Computed values

r2SCAN+rVV10 run on monoclinic Cs2Pb2Se3 (#15) finished: enthalpy of formation = -0.98 eV atom⁻¹